DFT results

Ni6Zn2C in Fm-3m by TPSS → DOS within ~0.4 eV of E_F 0.483 states/eV per atom
epsilon-FeSi-type NiSi, Ge(Si), on 1 of 16 sublattice sites by HSE06 → DOS within ~0.4 eV of E_F 0.253 states/eV per atom
Co5Fe2Ni5 in C2/m, monoclinic, H(i)[0], 36-site supercell by optPBE-vdW → DOS within ~0.4 eV of E_F 1.040 states/eV per atom, spin polarization near E_F -58.81 %, total magnetization of the cell 49 Bohr magnetons, highest spin magnetic moment among all atomic sites 2.660 Bohr magnetons
Pd3Al in I4/mcm, Sn substituting for Al, 1 in 8 by r2SCAN → DOS within ~0.4 eV of E_F 0.495 states/eV per atom
Pd9V2Y in P4/mmm, tetragonal, Au(Pd) (site 2 of 4), on 1 of 18 sublattice sites by optPBE-vdW → DOS within ~0.4 eV of E_F 0.767 states/eV per atom, spin polarization near E_F 69.32 %, total magnetization of the cell 4.869 Bohr magnetons, highest spin magnetic moment among all atomic sites 1.314 Bohr magnetons
Nb by r2SCAN → DOS within ~0.4 eV of E_F 1.392 states/eV per atom
AuBiIn in P3m1, trigonal, Sn(In) (site 1 of 3), on 1 of 12 sublattice sites by r2SCAN → DOS within ~0.4 eV of E_F 0.376 states/eV per atom
Ba8Pd3Pt2 in C2/m, monoclinic by HSE06 → DOS within ~0.4 eV of E_F 0.449 states/eV per atom
BaPtBi in P-6m2, neutral H interstitial, 24-atom cell by r2SCAN → DOS within ~0.4 eV of E_F 0.592 states/eV per atom
CaMo6S8 in R-3, rhombohedral by r²SCAN+D3(BJ) → DOS within ~0.4 eV of E_F 0.511 states/eV per atom
Sn7Y3 in Cmmm, orthorhombic, v(Sn)[0] (site 1 of 4), 30-site supercell by r²SCAN+D3(BJ)-ATM → DOS within ~0.4 eV of E_F 0.358 states/eV per atom
YZr11 in P6/mmm, neutral Zr vacancy (next to 2 Y and 10 Zr), 36-atom cell by r²SCAN+SOC → DOS within ~0.4 eV of E_F 1.208 states/eV per atom